First-principles data

crystal & system & method & remark & Bader charge of Rh (ground state) [e] & Bader charge of Rh (with the core hole, counting its charge) [e] \\
\hline
bare Rh(111) & surface Rh atom (bonded to 9 Rh, and to Cl of the adsorbate; 0.1 Å above the adsorbate-free surface's top heavy atom; one of 4 alike) beside intact adsorbed MoCl5, coverage 1.01 per nm² & r2SCAN on r2SCAN+rVV10 geometries & includes a rearrangement of the slab & 0.06 & -0.06 \\